Simulation summary

FeTaGe (Pnma) / r²SCAN / resistivity times mean free path along worst axis: 29.7 ×10⁻¹⁶ Ω m²